Computed values

hydrogen-covered silicon (001)-2×1 surface with its in-plane lattice parameter changed by +1.5%, reaction H* + H* → H2(g) (recombinative desorption) at the two atoms of one dimer (Si-H and Si-H), 2.44 nm² surface cell
functional: transition-state theory on HSE06-D3(BJ)//r2SCAN+rVV10 with a CCSD(T) cluster correction
remark: r2SCAN+rVV10 missed its lab check on barriers
lg(k/s⁻¹) at 400 °C: -7.6
lg(k/s⁻¹) at 600 °C: -2.8
lg(k/s⁻¹) at 800 °C: 0.3
lg(k/s⁻¹) at 1000 °C: 2.4

clean Si(001)-(2×1) with a single substitutional Ge in the top layer, at the nearest equivalent site not directly bonded to the reaction site, reaction AsH3(g) → AsH2* + H* (dissociative adsorption) at the two atoms of one dimer (bare Si and bare Si), 2.36 nm² surface cell
functional: transition-state theory on RPBE//r2SCAN+rVV10
remark: r2SCAN+rVV10 missed its lab check on barriers
log10 of the rate constant in s⁻¹ from the adsorbed state at 800 °C: 10.5

clean strained Si(001)-(2×1), ε∥ = +1.5%, reaction Sn (second layer) + Si (top layer) → Sn (top layer) + Si (second layer) (direct exchange between the top two layers; the two bonded atoms swap places directly, with no adatom or vacancy to help), 2.44 nm² surface cell
functional: transition-state theory on HSE06-D3(BJ)//r2SCAN+rVV10
remark: not checked against measurements; a bare dimer is flat rather than buckled in some state; on this stretched face a flat dimer may be lower
lg(k/s⁻¹) at 400 °C: 3.2
lg(k/s⁻¹) at 600 °C: 5.5
lg(k/s⁻¹) at 800 °C: 7.0
lg(k/s⁻¹) at 1000 °C: 8.0

adsorbate-free As-terminated Si(001) surface with 2×1 periodicity, reaction Bi (adatom) + As (top layer) → Bi (top layer) + As (adatom) (an adatom's exchange into the top layer), 2.36 nm² surface cell
functional: transition-state theory on rev-vdW-DF2//r2SCAN+rVV10
remark: not checked against measurements
lg(k/s⁻¹) at 400 °C: 2.3
lg(k/s⁻¹) at 600 °C: 4.8
lg(k/s⁻¹) at 800 °C: 6.3
lg(k/s⁻¹) at 1000 °C: 7.4

H/Ge(110) at a coverage of one H on every top-layer Ge atom, etch step (*Ge)(*GeH)2GeH + HF(g) + HF(g) → (*Ge)(*GeH)2GeF + HF(g) + H2(g) (HF replacing H, with a second HF as the proton's relay), 1.36 nm² surface cell
functional: transition-state theory on HSE06-D3(BJ)//r2SCAN+rVV10 with a CCSD(T) cluster correction
remark: r2SCAN+rVV10 missed its lab check on barriers
log10 of the rate constant in s⁻¹ for reaction from the adsorbed state at 25 °C: -16.2
log10 of the rate constant in s⁻¹ for reaction from the adsorbed state at 250 °C: -4.3
log10 of the rate constant in s⁻¹ for reaction from the adsorbed state at 600 °C: 2.0

α-cristobalite SiO2(101) with 4.9 single silanols per nm², reaction O-H* + HfCp(NMe2)3 → O-Hf(NMe2)3* + CpH (first ligand exchange), 1.63 nm² cell
functional: transition-state theory on ωB97M-V//r2SCAN+rVV10
remark: r2SCAN+rVV10 missed its lab check on barriers; a higher saddle may lie on the way
log10 of the rate constant in s⁻¹ from the adsorbed state at 100 °C: 0.4
log10 of the rate constant in s⁻¹ from the adsorbed state at 200 °C: 3.0
log10 of the rate constant in s⁻¹ from the adsorbed state at 300 °C: 4.8
log10 of the rate constant in s⁻¹ from the adsorbed state at 400 °C: 6.0

otherwise hydrogen-covered (000-1) face of 4H-SiC with bilayer steps, reaction C3H8(g) → CH(CH3)2* + H* (dissociative adsorption; CH(CH3)2 goes to the Si atom and H to the C atom) at an atom of a step's edge and the lower terrace's nearest (bare Si and bare C), 2.62 nm² surface cell
functional: transition-state theory on HSE06-D3(BJ)//r2SCAN+rVV10
remark: r2SCAN+rVV10 missed its lab check on barriers
log10 of the rate constant in s⁻¹ from the adsorbed state at 1100 °C: 11.5
log10 of the rate constant in s⁻¹ from the adsorbed state at 1350 °C: 11.8

clean Si(001)-2×1, reaction Si2H6(g) → Si2H5* + H* (dissociative adsorption; Si2H5 goes to the Si atom and H to the As atom) at the two atoms of one dimer (bare Si and bare As), 2.36 nm² cell
functional: transition-state theory on r2SCAN+rVV10
remark: this method missed its lab check on barriers; a lower path may exist
log10 of the rate constant in s⁻¹ from the adsorbed state at 800 °C: 7.5
log10 of the rate constant in s⁻¹ from the adsorbed state at 1000 °C: 8.3